Computed values

cubic CdSnF6 in Fm-3m, No. 225, at 16 GPa / HISS / calculated minimum direct band gap 7.237 eV